DFT results

- α-Al<sub>2</sub>O<sub>3</sub> (space group No. 167), Cu-N pair (Cu<sub>i</sub>–N<sub>O</sub>), charge +1, spin 1/2, about C1 symmetry, nucleus: Cu with 1 N at 1.90 Å, 5 O at 1.96 to 2.05 Å and 2 Al at 2.22 to 2.25 Å, part of the defect and with the most spin: DD-PBE0 on HSE06 geometries (remark: not checked against measurements) copper-63 quadrupolar coupling constant -100 MHz
- cubic Y2O3 (space group Ia-3), Cu on Y's site, charge -1, spin 1/2, on the Y site with 6 O at a mean 2.28 Å, about C1 symmetry, nucleus: Cu with 4 O at 1.96 to 2.13 Å, part of the defect and with the most spin: r2SCAN on HSE06 geometries (remark: not checked against measurements) copper-63 quadrupolar coupling constant 68.2 MHz